Calculated properties

Calculations on an orthorhombic (Pca2_1) ZrO2(111) ferroelectric capacitor with Ru(0001) electrodes at zero bias (6 cation planes thick, hcp Ru strained to fit the film, abrupt single-domain model, polarization counted from cubic fluorite, with 1/2 O removed and 1/2 F added for each outermost cation at its top interface) with TASK on r2SCAN+rVV10 geometries (remark: not checked against measurements) yield a polarisation-induced change in mean electron barrier Δφn (both interfaces, up state minus down state) of 0.03 eV.
With LDA on r2SCAN+rVV10 geometries, we obtain for a ferroelectric Pca2_1 Hf0.5Zr0.5O2(001) film sandwiched between Ti-terminated TiN(111) electrodes under short-circuit conditions (8 cation planes thick, ordered alloy, rock-salt TiN strained to fit the film, abrupt single-domain model, polarization counted from cubic fluorite, with Nb in place of all the outermost cations and 1/2 O added for each outermost cation at its top interface) (remark: not checked against measurements) a polarisation-induced change in mean electron barrier Δφn (both interfaces, up state minus down state) of 0.12 eV and a Eup − E_down per unit area of -0.28 J/m^2.